Computed values

compound	symmetry	system	theory	result
Ni2Al3	P-3m1	vacancy-mediated migration of Os, substitutional on the Ni site, paired with V_Ni	r2SCAN	net atomic charge of Os from Bader analysis, lowest-energy state -4.71 e; magnetic moment of the osmium atom in the minimum-energy configuration 0 μ_B; ground-state relaxation volume 5.7 Å3; nearest osmium-aluminum separation in the lowest-energy state 2.44 angstrom; nearest osmium-nickel separation in the lowest-energy state 2.77 angstrom
HfB2	P6/mmm	Os migration by the vacancy mechanism, on Hf's site, paired with a vacancy of Hf	r2SCAN	net Bader charge of the Os atom in the transition state -0.26 e; transition-state osmium magnetic moment 0 μ_B; relaxation volume at the saddle point 0.9 Å3; d_min(Os-B) at the TS 2.27 angstrom; d_min(Os-Hf) at the TS 2.60 angstrom
Re	P63/mmc	Os migration by the vacancy mechanism, on Re's site, paired with a vacancy of Re	r2SCAN	net atomic charge of Os from Bader analysis, lowest-energy state -0.51 e; magnetic moment of the osmium atom in the minimum-energy configuration 0 μ_B; ground-state relaxation volume -5.5 Å3; nearest osmium-rhenium separation in the lowest-energy state 2.70 angstrom